{"compound": "Pt2Mg3Ag3", "space_group": "R-3m", "system": "1 + 1 superlattice", "method": "EAM (force field)", "bulk modulus [GPa]": 73}